[B3LYP-D4/C-PCM] OH⁻-mediated aqueous cleavage, with N(CH3)4⁺, of the Si-Si bond of Si(OH)-Si at a cage corner, in a ten-atom silicon cluster model capped with H mimicking a (111) face, 3 extra explicit H2O, [preassociated etchant] = 1 M, direct route, no adduct (remark: this method missed its lab check; a lower path may exist): increase in Gibbs energy at 25 °C across the pair of points setting the barrier in ωB97M-V = 83.2 kJ mol⁻¹
[LAK on r2SCAN geometries] amorphous-phase Ga2O3, Ga atom (with a share of the trapped electrons; neighbours O at 1.89, 1.89 and 1.93 Å; nearest metal Ga at 2.54 Å; 4.1 Å from the defect) at interstitial H (charge -1; as a hydroxyl; nearest metals Ga at 2.4 Å, Ga at 2.5 Å, Ga at 2.7 Å, Ga at 2.7 Å and Ga at 2.8 Å) (remark: such values missed their lab check; a learned potential made the glass; metals trap two of the electrons): ⁷¹Ga quadrupolar coupling constant C_Q = -25.3 MHz, EFG asymmetry parameter η = 0.45
[DFT (r2SCAN)] zincblende GaP, vacant Ga site, total magnetic moment 1 μB for q = -2 and 0 μB for q = -3 (remark: such values missed their lab check): energy released on relaxing charge state -2 from the equilibrium geometry of charge state -3 to its own = 0.14 eV, Huang–Rhys factor in charge state -2, starting from the geometry of charge state -3 = 8.2, accepting-mode phonon energy ħΩ for charge state -2, along the -2/-3 configuration coordinate = 15 meV, energy released on relaxing charge state -3 from the equilibrium geometry of charge state -2 to its own = 0.21 eV, Huang–Rhys factor in charge state -3, starting from the geometry of charge state -2 = 11, accepting-mode phonon energy ħΩ for charge state -3, along the -2/-3 configuration coordinate = 18 meV
[r2SCAN+rVV10] bare (110) surface of rutile SnO2, reaction Sn* + 2 Al(C2H5)3(g) → [2 Al in Sn's place, with 2 C2H5 adsorbed]* + Sn(C2H5)4(g) at a top Sn atom (originally bonded to 5 O), 1.29 nm² surface cell (remark: not checked against measurements; a state may be metastable; sensitive to the slab's thickness): ΔE_conv = -8.39 eV
[ωB97X-D3(BJ)] SiF(CH3)3 + Al(CH3)3 → Si(CH3)4 + Al(CH3)2F (gas-phase ligand exchange): internuclear separation of the reacting Si–F bond in the first reactant = 1.62 Å, Mayer bond order of the reacting Si-F bond in the first reactant = 1.07, atomic charge of Si in the first reactant from Hirshfeld population analysis = 0.45 e, internuclear distance of the reacting Al–C bond in the second reactant = 1.96 Å, Al–C Mayer bond order in the second reactant (reacting bond) = 1.05, Al Hirshfeld charge (reactant 2) = 0.59 e
[DFT (r2SCAN)] amorphous multicomponent oxide with In, Ga and Zn cations in a mole ratio of 5:1:3, Zn atom (bonded to 5 O; 3.93 Å from the defect) at an O vacancy holding one H (charge -1; as H on metal; the missing O was bonded to 3 In and 1 Zn; nearest metals In at 2.0 Å, In at 2.0 Å, Zn at 2.3 Å, In at 2.5 Å and In at 3.7 Å) (remark: not checked against measurements; a learned potential made the glass; it may ionize in a larger cell; metals trap two of the electrons, and in HSE06 such forms are almost never as stable as charge +1; without the cell's charged background, about 0.2 eV higher per unit of positive charge; with the core hole its sign may differ): Zn 1s binding energy shift without final-state effects, relative to the Zn average in the defect-free film = -0.05 eV, defect-induced initial-state shift in the Zn 1s binding energy of the same atom = -0.03 eV
[hybrid DFT (HSE06)] zircon-type ZrSiO4, F-P pair (F(O)–P(Si)), charge -1, spin 1/2, about C1 symmetry, nucleus: O with 1 Si at 1.62 Å and 2 Zr at 2.12 to 2.33 Å, 2.33 Å from the atom with the most spin (remark: this charge is never the stable one): smallest-magnitude principal value of the ¹⁷O hyperfine tensor = -6.68 MHz, oxygen-17 hyperfine interaction tensor eigenvalue with the middle absolute value = -6.71 MHz, principal component of A(¹⁷O) with the largest absolute value = -9.45 MHz, core-polarisation term of the isotropic ¹⁷O HFCC = 0.27 MHz
[optB88-vdW//rev-vdW-DF2] elementary step Mo(PF3)6* → Mo(PF3)5* + PF3* over Mo/Si-terminated MoSi2(110) (tetragonal phase) (remark: the same calculation in rev-vdW-DF2 missed its lab check; only an estimate, as no saddle converged): activation energy from the adsorbed reactant = 1.15 eV, Ea,app (from the gas-phase reactant) = 0.36 eV
[PBEsol ΔSCF on r2SCAN+rVV10 geometries] hydroxylated anatase TiO2(001), with 4.7 terminal OH per nm², surface Ti atom (bonded to 6 O; 1.5 Å below the adsorbate-free surface's top heavy atom) beside intact adsorbed MoO2Cl2, coverage 0.78 per nm² (remark: its lab check passed, but had no case like this; the real surface's full reconstruction is left out; its calibration, in a metal, may not carry over; less sure for a transition metal in a compound): binding energy Eb of the titanium 2p3/2 level with respect to the vacuum level of the surface without adsorbates (calibrated to one measured line) = 462.90 eV
[DFT (r2SCAN)] amorphous multicomponent oxide with In, Ga and Zn cations in a mole ratio of 1:2:1, O atom (bonded to 1 In, 2 Ga and 1 Zn; 3.51 Å from the defect) at an O vacancy holding one H (charge +1; as H on metal; the missing O was bonded to 1 In and 2 Zn; nearest metals Zn at 1.9 Å, In at 1.9 Å, Zn at 1.9 Å, Ga at 3.5 Å and Ga at 3.7 Å) (remark: not checked against measurements; a learned potential made the glass; includes a lasting rearrangement of the glass; without the cell's charged background, about 0.2 eV higher per unit of positive charge; with the core hole its sign may differ): O 1s binding energy shift without final-state effects, relative to the O average in the defect-free film = 0.23 eV, defect-induced initial-state shift in the O 1s binding energy of the same atom = 0.01 eV
[r2SCAN on r2SCAN+rVV10 geometries] AlN(10-10) (clean surface), Cl atom (bonded to Al of the surface) of reacted SiHCl3 (split into Cl2HSi (on Al and N) and Cl (on Al)), adsorbate coverage of 1.08 per nm² (remark: other products may be lower): ground-state Bader charge of Cl = -0.80 e, Bader charge on core-ionised Cl, counting the hole's positive charge = -0.02 e, Bader electron gain ΔN of the adsorbate in response to core ionization (overestimates the transferred charge) = 0.16
[DFT (r2SCAN)] amorphous In-Ga-O with In:Ga = 3:1, O atom (bonded to 3 In; 2.44 Å from the defect) at an O vacancy holding two H (charge +2; as one H on metal and a hydroxyl; the missing O was bonded to 3 In and 1 Ga; nearest metals Ga at 2.0 Å, In at 2.1 Å, In at 2.2 Å, In at 2.4 Å and In at 3.6 Å) (remark: not checked against measurements; a learned potential made the glass; without the cell's charged background, about 0.2 eV higher per unit of positive charge; with the core hole its sign may differ): O 1s binding energy shift without final-state effects, relative to the O average in the defect-free film = -0.06 eV, defect-induced initial-state shift in the O 1s binding energy of the same atom = 0.33 eV
[r2SCAN ΔSCF on r2SCAN+rVV10 geometries] β-Si3N4(0001) slab terminated by 6.0 OH and 6.0 NH per square nanometer of surface, C atom (bonded to 3 H and Al; one of 2 alike) of intact adsorbed AlMe2Cl, adsorbate coverage of 0.67 per nm² (remark: not checked against measurements; the surface is metastable, as it has a lower form; a bond of the surface opens): C 1s binding energy shift relative to C bonded to 3 H and Al in gas-phase AlMe2Cl = -1.98 eV, initial-state C 1s CLS vs. C bonded to 3 H and Al in gas-phase AlMe2Cl = -1.08 eV, final-state (screening) contribution to the C 1s core-level shift relative to C bonded to 3 H and Al in gaseous AlMe2Cl = -0.90 eV
[HISS] Zn on Al's site near the interface of amorphous Al2O3 on amorphous InGaZnO4, 0.0 Å into the amorphous InGaZnO4 from interface 1, at a site bonded to 5 O, Fermi level at the VBM of amorphous InGaZnO4, against hcp Zn and fcc Al (remark: one site in one model; a hybrid's energy for a metal is a doubtful reference; not checked against measurements): defect formation energy in charge state +1 = 3.98 eV, defect formation energy in charge state 0 = 6.47 eV, defect formation energy in charge state -1 = 8.20 eV
[optB88-vdW on rev-vdW-DF2 geometries] Cu(100) (clean surface), ordered monolayer of the alcohol C10H5F17O (R-OH → RO* + ½ H2, R = 1H,1H,2H,2H-perfluorodecyl), surface density 3.16 molecules per nm², 1 in each cell (remark: not checked against measurements; noisy by about 0.05 eV): Φ_bare = 4.87 eV
[RPBE] O vacancy near the interface of SiO2 on Si0.5Ge0.5(001) strained to Si, 5.7 Å into the amorphous SiO2 from interface 1, total charge 0, reaction: Si-Si + a free H atom → Si• + H-Si, or a bridge of H (remark: one path at one site in one model; not checked against measurements): reverse barrier = 1.06 eV